DFT (r2SCAN) predicts that Mn3As2 [#115] has a formation energy of -0.44 eV per atom. r²SCAN+U gives CuCo(SeO3)2 [#14] a formation energy of -0.97 eV per atom. DFT (r2SCAN) predicts that Ni3Sb2S2 [R-3c] has a formation energy of -0.29 eV per atom. r²SCAN+rVV10 gives BiSn2Se2Br3 [#36] a formation energy of -0.63 eV per atom. r²SCAN+rVV10 predicts that CsV2F7 [#63] has a formation energy of -3.30 eV per atom. DFT (r2SCAN) predicts that LiVS2 [R-3m] has a formation energy of -1.35 eV per atom. hybrid DFT (HSE06) predicts that Ra2AcSbO6 [#4] has a formation energy of -2.47 eV per atom. DFT (r2SCAN) gives TlCr3Se5 [#12] a formation energy of -0.81 eV per atom. r²SCAN+U predicts that La3NiO6 [#12] has a formation energy of -2.99 eV per atom. DFT-PBE predicts that YNi12Si6 [#166] has a formation energy of -0.50 eV per atom. PBE+U gives Na2Mn2As2O7(AsO4) [#5] a formation energy of -1.79 eV per atom. DFT (r2SCAN) predicts that Na4NiFe3O8 [#12] has a formation energy of -1.65 eV per atom. hybrid DFT (HSE06) gives Ba2Pt [R-3m] (no spin) a formation energy of -0.70 eV per atom. DFT (r2SCAN) predicts that Li2BaSi2 [#139] has a formation energy of -0.34 eV per atom. r²SCAN+U gives FePdF5 [C2/m] a formation energy of -2.05 eV per atom. DFT (r2SCAN) predicts that BaSeS2 [#113] has a formation energy of -1.27 eV per atom.